{"formula": "MnCrAs₂", "case": "thin (010)-oriented layer, thickness: approx. 12 Å, indexing: ordered cell, substitution: Mo for outermost Cr", "xc": "revPBE", "DOS within ~0.2 eV of EF [states/eV per atom]": 0.749, "DOS spin polarization near EF [%]": 3.29, "maximum spin magnetic moment on a single atom [Bohr magnetons]": 2.075}
{"formula": "TaHfS₂Te₂", "sg": "P2/m, #10", "case": "isolated sheet, number of layers: 2", "xc": "rVV10", "DOS within ~0.2 eV of EF [states/eV per atom]": 0.530}
{"formula": "ReVSi₄", "case": "thin (100)-oriented layer, thickness ≈ 8 Å, indexed as {001} in the underlying tetragonal cell, Ga substituted for the outermost Si", "xc": "DFT (PBE)", "DOS within ~0.2 eV of EF [states/eV per atom]": 0.761}
{"formula": "CoWP", "sg": "Pnma", "case": "(001) surface, 10.0 Å film", "xc": "DFT (PBEsol)", "DOS within ~0.2 eV of EF [states/eV per atom]": 0.645}
{"formula": "ZnAgMg₂", "sg": "Fm-3m, #225", "xc": "PBE+D3(BJ)", "DOS within ~0.2 eV of EF [states/eV per atom]": 0.285, "mean Fermi velocity ⟨vF⟩ [10⁵ m/s]": 12.44}
{"formula": "PtSeTe", "sg": "P3m1", "case": "(11-20) surface, 7.8 Å film", "xc": "DFT (PBE)", "DOS within ~0.2 eV of EF [states/eV per atom]": 0.677}
{"formula": "Ta₂C (tantalum hemicarbide)", "case": "thin (10-10)-oriented layer, ≈8 Å thick, Ta → W substitution at the outermost Ta sites", "xc": "DFT (PBE)", "DOS within ~0.2 eV of EF [states/eV per atom]": 0.616}
{"formula": "HfZrN2", "sg": "P-6m2", "case": "(11-20) surface, 9.4 Å film", "xc": "DFT (PBEsol)", "DOS within ~0.2 eV of EF [states/eV per atom]": 0.515}
{"formula": "MoTaSe₄", "sg": "Pmmn, #59", "case": "isolated sheet, layer number N = 1", "xc": "optB88-vdW", "DOS within ~0.2 eV of EF [states/eV per atom]": 0.608}
{"formula": "Li (lithium)", "case": "thin (110)-oriented layer, ≈10 Å thick, Li → Pb substitution at the outermost Li sites", "xc": "DFT (PBEsol)", "DOS within ~0.2 eV of EF [states/eV per atom]": 0.471}
{"formula": "Al₅Ga(100) surface", "sg": "C2/m, #12", "case": "t_film = 12.1 Å", "xc": "DFT (r2SCAN)", "remark": "doubtful: the k-mesh, or the interpolation on it, may be too coarse", "DOS within ~0.2 eV of EF [states/eV per atom]": 0.377}
{"formula": "Ti₂ZrN₃(001) surface", "sg": "Immm, #71", "case": "t_film = 9.3 Å", "xc": "DFT (PBE)", "DOS within ~0.2 eV of EF [states/eV per atom]": 0.372}
{"formula": "Al₂Mg(11-20) surface", "sg": "P-3m1, #164", "case": "t_film = 7.4 Å", "xc": "DFT-LDA", "remark": "doubtful", "DOS within ~0.2 eV of EF [states/eV per atom]": 0.552}
{"formula": "Ag (silver)", "case": "thin (111)-oriented layer, ≈12 Å thick, Ag → Au substitution at the outermost Ag sites", "xc": "DFT (PBEsol)", "DOS within ~0.2 eV of EF [states/eV per atom]": 0.294}
{"formula": "ordered Ta₀.₂Nb₀.₈Ru(100) surface", "sg": "C2/m, #12", "case": "t_film = 6.6 Å", "xc": "DFT (r2SCAN)", "DOS within ~0.2 eV of EF [states/eV per atom]": 0.811}
{"formula": "NiPdFeMn(100) surface", "sg": "Ama2, #40", "case": "t_film = 8.6 Å", "xc": "DFT (PBE)", "DOS within ~0.2 eV of EF [states/eV per atom]": 0.779, "DOS spin polarization near EF [%]": -51.02, "maximum spin magnetic moment on a single atom [Bohr magnetons]": 3.762}
{"formula": "Hf2Zr3C2N3", "sg": "Immm", "xc": "DFT (PBEsol)", "DOS within ~0.2 eV of EF [states/eV per atom]": 0.250}
{"formula": "NiSi (nickel monosilicide)", "sg": "Pmmn, #59", "case": "(001) surface plane, t_film = 18.7 Å", "xc": "WC", "DOS within ~0.2 eV of EF [states/eV per atom]": 0.362}
{"formula": "L10 PdNi(110) surface", "case": "t_film = 9.4 Å", "xc": "DFT (r2SCAN)", "DOS within ~0.2 eV of EF [states/eV per atom]": 1.178, "DOS spin polarization near EF [%]": -74.94, "maximum spin magnetic moment on a single atom [Bohr magnetons]": 1.071}
{"formula": "ZrTiSi4", "sg": "F222", "case": "(110) surface, 8.5 Å film", "xc": "DFT-LDA", "DOS within ~0.2 eV of EF [states/eV per atom]": 0.644}
{"formula": "WMoGe4", "sg": "Cmme", "case": "(110) surface, 6.1 Å film", "xc": "DFT (PBE)", "DOS within ~0.2 eV of EF [states/eV per atom]": 0.405}
{"formula": "Ga₄Ni₃(110) surface", "sg": "C2/m, #12", "case": "t_film = 10.9 Å", "xc": "LDA (VWN)", "DOS within ~0.2 eV of EF [states/eV per atom]": 0.511}
{"formula": "C54-titanium disilicide(001) surface", "case": "t_film = 6.4 Å", "xc": "DFT (PBEsol)", "DOS within ~0.2 eV of EF [states/eV per atom]": 0.872}
{"formula": "Li2AuGa", "sg": "F-43m", "xc": "DFT (r2SCAN)", "DOS within ~0.2 eV of EF [states/eV per atom]": 0.282, "mean Fermi velocity ⟨vF⟩ [10⁵ m/s]": 10.87}
{"formula": "AlNiAg(110) surface", "sg": "I4mm, #107", "case": "t_film = 4.2 Å", "xc": "DFT (r2SCAN)", "DOS within ~0.2 eV of EF [states/eV per atom]": 0.545}
{"formula": "Rh₂WTi(110) surface", "sg": "P4/mmm, #123", "case": "t_film = 3.9 Å", "xc": "DFT (PBEsol)", "remark": "doubtful", "DOS within ~0.2 eV of EF [states/eV per atom]": 0.561}
{"formula": "PdCo₃(100) surface", "sg": "Imm2, #44", "case": "t_film = 7.7 Å", "xc": "DFT (PBE)", "DOS within ~0.2 eV of EF [states/eV per atom]": 1.065, "DOS spin polarization near EF [%]": -81.09, "maximum spin magnetic moment on a single atom [Bohr magnetons]": 1.991}
{"formula": "RhIr₃(010) surface", "sg": "C2/m, #12", "case": "t_film = 8.1 Å", "xc": "DFT (r2SCAN)", "DOS within ~0.2 eV of EF [states/eV per atom]": 1.226}
{"formula": "CuIr(11-20) surface", "sg": "R-3m, #166", "case": "t_film = 5.3 Å", "xc": "DFT (PBEsol)", "DOS within ~0.2 eV of EF [states/eV per atom]": 1.172}
{"formula": "InBiSb₂Te₆", "sg": "Cm, #8", "xc": "PBE+D3(BJ)", "remark": "doubtful", "DOS within ~0.2 eV of EF [states/eV per atom]": 0.083}
{"formula": "MoN (molybdenum mononitride)", "sg": "P6₃/mmc, #194", "xc": "DFT (PBE)", "DOS within ~0.2 eV of EF [states/eV per atom]": 0.397}
{"formula": "Li2AgGe", "sg": "Fm-3m", "xc": "DFT-LDA", "DOS within ~0.2 eV of EF [states/eV per atom]": 0.291, "mean Fermi velocity ⟨vF⟩ [10⁵ m/s]": 10.14}